Simulation summary

GGA-PBEsol predicts that a Ni dopant on a Sn site (Ni_Sn) in rutile tin dioxide (P4₂/mnm) (uncharged) has a distance from Ni to O (the 4 nearest O) of 1.93 Å, a stretching force constant between Ni and O (the 4 nearest O) of 4.7 eV/Å², a distance from Ni to O (the 5th to 6th nearest O) of 1.94 Å and a stretching force constant between Ni and O (the 5th to 6th nearest O) of 3.7 eV/Å².
r²SCAN gives Ni on Zn's site in wurtzite ZnO (P63mc) (charge +1, 3 unpaired electrons) a distance from Ni to O (the 4 nearest O) of 1.88 Å and a stretching force constant between Ni and O (the 4 nearest O) of 8.7 eV/Å².